harmonic transition-state theory on rev-vdW-DF2 run on CH3NH(a) → CH3N(a) + H(a) on the Ru(10-15) facet (remark: this method missed its lab check on barriers) finished: log10 of the forward rate coefficient in s⁻¹ at 200 °C = 5.4, log10 of the forward rate coefficient in s⁻¹ at 300 °C = 6.8, log10 of the forward rate coefficient in s⁻¹ at 400 °C = 7.8, log10 kb (s⁻¹ per site, unit coverages) at 300 °C = 3.5
harmonic transition-state theory on rev-vdW-DF2 run on the reaction Mo(N(CH3)2)4* → Mo(N(CH3)2)3* + N(CH3)2* on Mo(110) precovered with 11.4 O per nm², 1.75 nm² cell (remark: this method missed its lab check on clean surfaces' barriers; includes a transfer of charge that depends on the cell, and is probably overstated; an adsorbed state may be short-lived; it may split as it lands; the layer has a lower arrangement that the search missed; the saddle has no imaginary mode on a rigid slab; the layer rearranges into a higher form than its reference, and a lower one may exist; getting through the layer probably has a higher barrier; may be too fast, as any rise to the separated fragments isn't counted) finished: log10 of the forward rate coefficient in s⁻¹ at 200 °C = 4.1, log10 of the forward rate coefficient in s⁻¹ at 300 °C = 4.7, log10 of the forward rate coefficient in s⁻¹ at 400 °C = 5.1